DFT results

At the HSE06 with spin-orbit coupling level, gallium aluminum antimonide (GaAlSb2) [R3m] shows an Eg,dir − Eg (HSE06+SOC) of 0.00 eV and a spin–orbit lowering of the HSE06 gap Eg of 0.23 eV.
At the r2SCAN level, Hg3SbO7B [Pna21] shows a volumetric mass density of 7.90 g cm⁻³, a decomposition energy ΔEd (compound minus competing phases) of 185 meV atom⁻¹ and an E_coh per atom of 3.54 eV atom⁻¹.